Computed values

rev-vdW-DF2 run on BC adsorbed on Ru(0001) (remark: this method missed its lab check) finished: formation energy (against BH3(g), CH4(g) and H2(g)) = 0.05 eV